HfTiCSi (space group Pmc21), (010) surface, 14.4 Å film / DFT (PBE) / electronic density of states near the Fermi level (within about 0.2 eV): 0.439 states/eV per atom
Ga6N5P (space group No. 156) / DFT (r2SCAN) / length of lattice vector a: 3.285 angstrom / lattice parameter c: 16.30 angstrom
B2 CuZn / DFT (LDA) / calculated E_gap: 0.00 eV [lab value: band gap = 0 eV (metallic, no gap)]
NiAl2(001) slab (space group No. 71), film thickness 8.0 Å / DFT (PBE) / electronic density of states near the Fermi level (within about 0.2 eV): 0.577 states/eV per atom
elemental bismuth (Bi), (11-20)-oriented slab, ~12 Å thick, outermost Bi replaced by In / DFT (PBE) / electronic density of states near the Fermi level (within about 0.2 eV): 0.584 states/eV per atom
CuNbO3 (space group No. 167), Mo(Nb) defect, 1 of 8 replaced / LDA (VWN) (remark: doubtful) / net spin magnetic moment per cell: 0.287 μ_B / max. atomic spin moment m_s: 0.102 μ_B
niningerite (magnesium sulphide), (001) slab, film thickness 15.7 Å / LDA (VWN) (remark: doubtful: it includes the strain energy of another functional's geometry) / surface energy γ: 0.60 J/m2
Mg2CdZn3O6 (space group R3), neutral Mg interstitial, 24-atom cell, from the pure elements / PET-OMat-S+D3(BJ) (machine-learned potential) / formation energy: 0.68 eV